{"formula": "SnSi3", "sg": "P-4m2", "case": "neutral Si vacancy (next to 2 Si and 2 Sn), 32-atom cell", "xc": "HSE06", "computed largest gap near E_F [eV]": 0.395, "computed ε(lowest unoccupied) − ε(highest occupied) [eV]": 0.395}
{"formula": "A15 Nb3Pt", "sg": "Pm-3n", "case": "Mn substituting for Pt, 1 in 8", "xc": "vdW-DF2", "DOS within ~0.4 eV of E_F [states/eV per atom]": 1.050}
{"formula": "C1 Ge8 Sn1", "sg": "Cm", "xc": "r2SCAN", "B_0 [GPa]": 76}
{"formula": "Zr2Pt2AlBi", "sg": "I-42d", "case": "(110) surface, 4.5 Å film", "xc": "HISS+SOC", "remark": "doubtful: the gap is so narrow that the bands may be crossed or inverted", "computed minimum direct band gap [eV]": 0.186}
{"formula": "Bi1 Br6 Li2 Na1", "sg": "R3", "case": "neutral Li-site vacancy (site 2 of 2), 40-atom cell", "xc": "PBEsol", "computed largest gap near E_F [eV]": 3.207, "computed ε(lowest unoccupied) − ε(highest occupied) [eV]": 0.000}
{"formula": "Mg1 S1", "sg": "P4_2/mnm", "xc": "HSE12", "computed bandgap [eV]": 4.84}
{"formula": "Ga3NPAs", "sg": "P3m1", "case": "neutral As interstitial, 36-atom cell", "xc": "r2SCAN", "displacement d_max of the most displaced host atom [angstrom]": 1.521}
{"formula": "In2 Mg1 Sr8", "sg": "Immm", "case": "(010) face, 9.6 Å film", "xc": "PBEsol", "work function Φ [eV]": 2.54}
{"formula": "Bi2 S1 Y3", "sg": "P-3m1", "xc": "vdW-DF2", "remark": "doubtful: it includes the strain energy of another functional's geometry", "formation energy [eV/atom]": -1.22}
{"formula": "O3 Sr2 Zn1", "sg": "Immm", "case": "neutral Zn-site vacancy, 30-atom cell", "xc": "PBEsol", "total spin moment m_s of the cell [μB]": 1.954, "maximum site-projected spin moment [μB]": 0.167}
{"formula": "Cu11 La1 Ni1", "sg": "P-1", "case": "neutral Cu-site vacancy (next to 8 Cu and 2 Ni), 26-atom cell, from the pure elements", "xc": "PBEsol", "energy of formation [eV]": 1.30}
{"formula": "Al1 As2 Ga2 In1 P2", "sg": "Fmm2", "xc": "GFN1-xTB (tight binding)", "θ_D from the mean sound velocity [K]": 306.9}
{"formula": "Ag1 Cu2 Pd3", "sg": "P4/mmm", "case": "neutral Ag on the Cu site, 24-atom cell", "xc": "PBEsol", "DOS within ~0.4 eV of E_F [states/eV per atom]": 1.024}
{"formula": "Pt3 Se8 Ti1", "sg": "P-3m1", "case": "neutral Se-site vacancy (site 3 of 4), 36-atom cell", "xc": "HSE06+D3(BJ)", "DOS within ~0.4 eV of E_F [states/eV per atom]": 0.209}
{"formula": "Cr3 Ga1 N1", "sg": "R-3m", "case": "Cd substituting for Ga, 1 in 7", "xc": "PBEsol+DMFT", "largest paramagnetic-state d-shell local moment at long times [μB]": 0.966, "maximum instantaneous local moment of a d shell [μB]": 2.246}
{"formula": "GdPt2In", "case": "(10-10) film, about 8 Å thick, with Y for the outermost Gd", "xc": "r2SCAN", "spin polarization P close to the Fermi level [%]": 3.00, "maximum site-projected spin moment [μB]": 6.807}